DFT results

surface reaction AlF* + H* = Al* + HF* on the Al/Co-terminated (110) facet of CoAl by optB88-vdW//rev-vdW-DF2 (remark: this method puts whole depositions too far uphill) -> energy change of the surface reaction, each species adsorbed on its own 2.72 eV
CF3C(O)CC(CF3)O* → CC(CF3)O* + CF3CO* on Ir(111) by RPBE//rev-vdW-DF2 (remark: not checked against measurements) -> energy change of the surface reaction, each species adsorbed on its own -0.24 eV
amorphous Al2O3 with 7.2 OH/nm², reaction O-H* + MoCl5 → O-MoCl4* + HCl at a full inhibitor layer of iodoethane (bound by EtI + H* → C2H5* + HI; 4.5 per nm²), 1.11 nm² supercell by rev-vdW-DF2//r²SCAN+rVV10 (remark: not checked against measurements; one patch of a glass that a learned potential made; the slab has a lower form) -> reaction energy from the separated reactants to the separated products -0.73 eV
dissociation of adsorbed CH3CH(CH3)NCHCHNC(CH2)CH3 into adsorbed CH3CH(CH3)NCHCHNC(CH)CH3 and H on the Al/Ni-terminated NiAl(110) surface by rev-vdW-DF2 (remark: not checked against measurements) -> energy change of the surface reaction, each species adsorbed on its own 0.02 eV
W (110), bare, reaction SiMe3(NEt2) → C7H18NSi* + H* (by C-H scission; SiMe3(NEt2) = (diethylamino)trimethylsilane), 1.13 nm² supercell by optB88-vdW//r²SCAN+rVV10 (remark: not checked against measurements) -> ΔE, separated reactants → adsorbed products, annealed surface -1.76 eV
the reaction cyclo[C(CCH)CCHCHCHCH]* → cyclo[C(C)CCHCHCHCH]* + CH* on Mo(110) precovered with 10.7 O per nm², 1.12 nm² cell by RPBE//rev-vdW-DF2 (remark: not checked against measurements; the layer rearranges into a higher form than its reference, and a lower one may exist; the layer has a lower arrangement that the search missed) -> energy change of the surface reaction, each species adsorbed on its own 0.17 eV
reaction Pt(CH2)(CH3)* → Pt(CH3)* + CH2* on Si-terminated PtSi(011) (axes b < a < c) by optB88-vdW//rev-vdW-DF2 (remark: this method puts whole depositions too far uphill) -> energy change of the surface reaction, each species adsorbed on its own 0.06 eV
Br-covered Pt(111) (0.9 Br atoms per nm² on the terrace), etch step *PtBr + *Br → PtBr2(g) (the Pt is an adatom, and takes Br from the terrace), 1.07 nm² surface cell by r²SCAN+rVV10 (remark: not checked against measurements; its electronic state is in doubt) -> surface reaction energy before product desorption -0.10 eV
dissociation of adsorbed SiF(CH3)3 into adsorbed Si(CH3)3 and F on Ru(0001) by optB88-vdW//rev-vdW-DF2 (remark: not checked against measurements) -> energy change of the surface reaction, each species adsorbed on its own 0.48 eV
H atom transfer from adsorbed CHNH2 to the Si-terminated (112) surface of tetragonal MoSi2, leaving CNH2* by rev-vdW-DF2 (remark: not checked against measurements; the surface itself rearranges) -> energy change of the surface reaction, each species adsorbed on its own -0.16 eV
(CH3)2NNH2* → N(CH3)2* + NH2* on Cu(111) by r²SCAN+rVV10//rev-vdW-DF2 (remark: not checked against measurements) -> energy change of the surface reaction, each species adsorbed on its own -0.72 eV
the reaction SiHCH3* → SiCH3* + H* on Si-terminated IrSi(011) (axes b < a < c) by RPBE//rev-vdW-DF2 (remark: not checked against measurements) -> energy change of the surface reaction, each species adsorbed on its own -0.11 eV
bond scission in CH2OH* to give CH2* and OH* on NiSi(010) with a mixed Ni–Si termination (axis convention b < a < c) by rev-vdW-DF2 (remark: not checked against measurements) -> energy change of the surface reaction, each species adsorbed on its own -1.30 eV
amorphous SiO2 with 4.1 OH per nm², reaction Hacac → acac* + H* (by O-H scission, opening one of the surface's Si-O bonds; Hacac = acetylacetone (enol)), 1.45 nm² cell by optB88-vdW//r²SCAN+rVV10 (remark: not checked against measurements; one patch of a glass that a learned potential made; the slab has a lower form) -> adsorbed-product state energy with respect to the isolated reactants -1.00 eV
the reaction CH3C(CH2)C(CH2)CH2* → CH3C(CH)C(CH2)CH2* + H* on Al-terminated RuAl(100) by RPBE//rev-vdW-DF2 (remark: not checked against measurements) -> energy change of the surface reaction, each species adsorbed on its own 0.38 eV
bare TiN(100), reaction Hf(NEtMe)4 → Hf(NEtMe)3* + NEtMe* (Hf(NEtMe)4 = tetrakis(ethylmethylamido)hafnium), 1.16 nm² cell by RPBE//r²SCAN+rVV10 (remark: not checked against measurements) -> adsorbed-product state energy with respect to the isolated reactants 1.57 eV